Computed values

crystal  system  method  remark  interlayer spacing between cation layers 1 and 2 (numbered from the surface, averaged over both faces) [Å]  interlayer spacing between cation layers 2 and 3 (numbered from the surface, averaged over both faces) [Å]  interlayer spacing between cation layers 3 and 4 (numbered from the surface, averaged over both faces) [Å]  interlayer spacing between cation layers 4 and 5 (numbered from the surface, averaged over both faces) [Å]
freestanding Hf0.5Zr0.5O2 membrane with (101) faces and 8 cation layers, derived from the monoclinic P21/c polymorph  Hf/Zr in alternate layers, double-sided adsorption, 3 H2O per side, cell area 41 Å²  r²SCAN+rVV10  not checked against measurements  1.596  1.735  1.674  1.706
isolated slab with 8 metal-atom layers built from bulk P42/nmc ZrO2 in the (100) orientation  Miller indices referred to a 3.6 × 3.6 × 5.2 Å cell, 1 NH3 adsorbed per 37 Å² surface cell on each side  r²SCAN+rVV10  not checked against measurements; it may have no barrier to the lower form; only metastable  1.429  2.079  1.623  1.968